When CeV2Al20 [Fd-3m, No. 227] is calculated with DFT-r2SCAN, the bulk modulus is 102 GPa.